Computed values

cubic boron nitride, B$_\text{N}$, charge 0, spin 1, about Cs symmetry, nucleus: B with 3 N at 1.55 to 1.58 Å and 1 B at 1.59 Å, 1.59 Å from the atom with the most spin; HSE06 (remark: the ground state is unsure; in a test radical the isotropic part was over 25% off the all-electron value); A(¹¹B) principal value (smallest in magnitude): -1.35 MHz; middle ¹¹B hyperfine tensor eigenvalue (ordered by magnitude): -8.37 MHz; principal ¹¹B hyperfine coupling constant with the largest absolute value: -8.43 MHz; core polarisation term of the ¹¹B isotropic HFCC: 0.13 MHz